According to ωB97M-V/SMD//B3LYP-D4, the third transition state in the aqueous cleavage of the Ge-O bond of Ge(OH)3-OGe(OH)3 (a cluster model of GeO2) by H2O2 (keeping its O-O bond) (3 further explicit waters, etchant at 1 mol/L, associative path; at this point: Ge-O breaks) has a WBI of the Ge–O bond to the leaving group of 0.17, a central Ge atomic charge (IAO) of 1.76 e and a leaving O atom charge (IAO) of -0.83 e.
According to ωB97M-V/SMD//B3LYP-D4, the second transition state in the aqueous cleavage of the Ge-O bond of GeCl2(OH)-OGeH3 (a cluster model of GeO2) by F⁻ (3 further explicit waters, etchant at 1 mol/L, associative path; at this point: Ge-O forms) has a WBI of the Ge–O bond to the leaving group of 0.71, a central Ge atomic charge (IAO) of 1.47 e, a leaving O atom charge (IAO) of -0.90 e and a bond order (Wiberg) of the nascent Ge–O bond of 0.09.
At the ωB97M-V/SMD//B3LYP-D4 level, the first transition state in the aqueous cleavage of the Ge-O bond of GeH(GeH3)2-OH (a cluster model of germanium) by HCl (3 further explicit waters, etchant at 1 mol/L, its parts already together, associative path; at this point: Ge-Cl forms and 2 H transfers) shows a WBI of the Ge–O bond to the leaving group of 0.61, a central Ge atomic charge (IAO) of 0.52 e, a leaving O atom charge (IAO) of -0.84 e and a bond order (Wiberg) of the nascent Ge–Cl bond of 0.13.
According to ωB97M-V/SMD//B3LYP-D4, the second saddle point on the path by which water, aided by NH₃, cleaves the Ge–O bond of the GeO₂ model compound Ge(OH)₃-OGe(OH)₃ in aqueous solution (3 further explicit waters, etchant at 1 mol/L, associative path; at this point: Ge-O breaks) has a WBI of the Ge–O bond to the leaving group of 0.16, a central Ge atomic charge (IAO) of 1.74 e and a leaving O atom charge (IAO) of -0.99 e.
According to ωB97M-V/SMD//B3LYP-D4, the first transition state in the aqueous cleavage of the Ge-O bond of Ge(OH)3-OH by HF with H3O⁺ (3 further explicit waters, etchant at 1 mol/L, its parts already together, associative path; at this point: Ge-F forms and H transfer) has a WBI of the Ge–O bond to the leaving group of 0.73, a central Ge atomic charge (IAO) of 1.77 e, a leaving O atom charge (IAO) of -0.83 e and a bond order (Wiberg) of the nascent Ge–F bond of 0.18.
At the ωB97M-V/SMD//B3LYP-D4 level, the 3rd TS for Ge-O cleavage with HF₂⁻(aq) as the etching species and the GeCl₂(OH)-OGeH₃ cluster standing in for GeO₂ (3 further explicit waters, etchant at 1 mol/L, associative path; at this point: Ge-O breaks) shows a WBI of the Ge–O bond to the leaving group of 0.07, a central Ge atomic charge (IAO) of 1.50 e and a leaving O atom charge (IAO) of -0.82 e.
At the ωB97M-V/SMD//B3LYP-D4 level, the intermediate in the aqueous cleavage of the Ge-O bond of Ge(OH)3-OSi(OH)3 (a cluster model of SiGe's oxide) by HF2⁻ (3 further explicit waters, etchant at 1 mol/L, associative path; at this point: adduct) shows a WBI of the Ge–O bond to the leaving group of 0.68, a central Ge atomic charge (IAO) of 1.77 e, a leaving O atom charge (IAO) of -0.99 e and a Ge-F Wiberg bond order (new bond) of 0.47.
At the ωB97M-V/SMD//B3LYP-D4 level, the first intermediate in the aqueous cleavage of the Ge-O bond of Ge(OGeH3)(OH)2-OGeH3 (a cluster model of GeO2) by water (3 further explicit waters, in pure water, associative path; at this point: adduct) shows a WBI of the Ge–O bond to the leaving group of 0.68, a central Ge atomic charge (IAO) of 1.72 e and a leaving O atom charge (IAO) of -0.96 e.
At the ωB97M-V/SMD//B3LYP-D4 level, the first intermediate in the aqueous cleavage of the Ge-O bond of Ge(OH)3-OGe(OH)3 (a cluster model of GeO2) by HF2⁻ (3 further explicit waters, etchant at 1 mol/L, associative path; at this point: adduct) shows a WBI of the Ge–O bond to the leaving group of 0.55, a central Ge atomic charge (IAO) of 1.76 e, a leaving O atom charge (IAO) of -0.93 e and a Ge-F Wiberg bond order (new bond) of 0.47.
At the ωB97M-V/SMD//B3LYP-D4 level, the third intermediate in the aqueous cleavage of the Ge-O bond of Ge(OH)F2-OGe(OH)3 (a cluster model of GeO2) by OH⁻ (3 further explicit waters, etchant at 1 mol/L, associative path; at this point: adduct) shows a WBI of the Ge–O bond to the leaving group of 0.70, a central Ge atomic charge (IAO) of 1.79 e and a leaving O atom charge (IAO) of -0.95 e.
At the ωB97M-V/SMD//B3LYP-D4 level, the sixth transition state in the aqueous cleavage of the Ge-O bond of Ge(OH)F2-OGe(OH)3 (a cluster model of GeO2) by OH⁻ (3 further explicit waters, etchant at 1 mol/L, associative path; at this point: Ge-O breaks) shows a WBI of the Ge–O bond to the leaving group of 0.07, a central Ge atomic charge (IAO) of 1.78 e and a leaving O atom charge (IAO) of -0.86 e.
At the ωB97M-V/SMD//B3LYP-D4 level, the first intermediate in the aqueous cleavage of the Ge-O bond of Ge(OH)3-OSi(OH)3 (a cluster model of SiGe's oxide) by HCl (3 further explicit waters, etchant at 1 mol/L, its parts already together, associative path; at this point: adduct) shows a WBI of the Ge–O bond to the leaving group of 0.69, a central Ge atomic charge (IAO) of 1.66 e, a leaving O atom charge (IAO) of -0.98 e and a Ge-Cl Wiberg bond order (new bond) of 0.43.
At the ωB97M-V/SMD//B3LYP-D4 level, the third intermediate in the aqueous cleavage of the Ge-O bond of Ge(OH)3-OSiH3 (a cluster model of SiGe's oxide) by H2SO4 (3 further explicit waters, etchant at 1 mol/L, its parts already together, associative path; at this point: adduct) shows a WBI of the Ge–O bond to the leaving group of 0.37, a central Ge atomic charge (IAO) of 1.73 e and a leaving O atom charge (IAO) of -0.82 e.
At the ωB97M-V/SMD//B3LYP-D4 level, the sixth transition state in the aqueous cleavage of the Ge-O bond of Ge(OH)2F-OGe(OH)3 (a cluster model of GeO2) by HF (3 further explicit waters, etchant at 1 mol/L, associative path; at this point: Ge-O breaks) shows a WBI of the Ge–O bond to the leaving group of 0.09, a central Ge atomic charge (IAO) of 1.81 e and a leaving O atom charge (IAO) of -0.83 e.
According to ωB97M-V/SMD//B3LYP-D4, transition state 2 of the GeCl₂(OH)-OGeH₃ + HF₂⁻ reaction in aqueous solution (Ge–O scission, cluster model of GeO₂) (3 further explicit waters, etchant at 1 mol/L, associative path; at this point: Ge-F forms and 3 H transfers) has a WBI of the Ge–O bond to the leaving group of 0.68, a central Ge atomic charge (IAO) of 1.47 e, a leaving O atom charge (IAO) of -0.90 e and a bond order (Wiberg) of the nascent Ge–F bond of 0.15.
At the ωB97M-V/SMD//B3LYP-D4 level, the first intermediate in the aqueous cleavage of the Ge-O bond of Ge(OH)2F-OGe(OH)3 (a cluster model of GeO2) by F⁻ (3 further explicit waters, etchant at 1 mol/L, associative path; at this point: adduct) shows a WBI of the Ge–O bond to the leaving group of 0.71, a central Ge atomic charge (IAO) of 1.79 e and a leaving O atom charge (IAO) of -0.94 e.